Computed values

[r²SCAN] LaHfF₇ (space group P2₁, No. 4): absolute value of the nuclear quadrupole coupling constant of hafnium = 268 MHz, maximum hafnium nuclear quadrupole resonance (NQR) frequency = 54.2 MHz
[r2SCAN+rVV10] Rb5KH6 (space group C2/m): mean Bader charge on rubidium atoms = 0.77 e, mean Bader charge on potassium atoms = 0.79 e, mean Bader charge on hydrogen atoms = -0.77 e
[r²SCAN] Th5AsS4 (space group Immm): ω_p = 5.01 eV, Fermi velocity v_F (rms) = 6.18 ×10⁵ m/s, bulk resistivity × electron mean free path = 12.8 ×10⁻¹⁶ Ω m², smallest principal plasma frequency = 4.92 eV, plasma frequency along the direction where it is highest = 5.13 eV, product of resistivity and electron mean free path along the most favourable axis = 12.5 ×10⁻¹⁶ Ω m²
[r²SCAN] BaRuGa₃ (space group Cm, No. 8): Ba 5d partial density of states at the Fermi level per eV per Ba atom = 0.15, Ru 4d partial density of states at the Fermi level per eV per Ru atom = 0.19, Ga 4s partial density of states at the Fermi level per eV per Ga atom = 0.010, Ga 4p partial density of states at the Fermi level per eV per Ga atom = 0.082
[r²SCAN] Ti₄C₃O (space group Cmmm, No. 65): C11 = 500 GPa, C12 = 125 GPa, C13 = 137 GPa, C22 = 530 GPa, C23 = 125 GPa, C33 = 513 GPa
[r2SCAN+U+rVV10] Ca₄Cu₃Am₂O₈Cl₄ (space group I4/mmm, No. 139): Ca 3d partial density of states at the Fermi level per eV per Ca atom = 0.004, Cu 3d partial density of states at the Fermi level per eV per Cu atom = 0.22, Am 6d partial density of states at the Fermi level per eV per Am atom = 0.017, Am 5f partial density of states at the Fermi level per eV per Am atom = 1.44, O 2p partial density of states at the Fermi level per eV per O atom = 0.089, Cl 3p partial density of states at the Fermi level per eV per Cl atom = 0.004
[HSE] Rb2LiEuI6 (space group Fm-3m): calculated E_g^dir = 0.45 eV
[r2SCAN+rVV10] C₁₁H₇ClO₃ (space group P1̄, No. 2): heat of formation = -0.23 eV/atom
[r²SCAN] Zr5CuIn3 (space group P-62m): nearest-neighbour spacing d(Cu–Cu) = 2.63 Å, minimum Zr–Cu interatomic distance = 2.70 Å, minimum Zr–In interatomic distance = 2.94 Å, nearest-neighbour spacing d(Zr–Zr) = 2.94 Å
[r²SCAN] AgInSnS₄ (space group Imma, No. 74): shear modulus = 23.9 GPa, tensile modulus = 64.5 GPa, lateral contraction ratio ν = 0.35, mass per unit volume = 4.92 g/cm^3, hydrostatic bulk modulus = 70.5 GPa, universal elastic anisotropy index = 1.4; vs experimental value: AgInSnS4 (cubic, Fd-3m): density = 4.91 g/cm³
[HSE] Rb₃CaSn₂Br₉ (space group P3̄m1, No. 164): calculated band-gap energy = 2.59 eV
[r2SCAN+rVV10] C10H5N3O2 (space group Pna21): N 2p PDOS per atom integrated over occupied states = 2.9, centroid of the occupied N 2p PDOS (E_VBM = 0) = -3.55 eV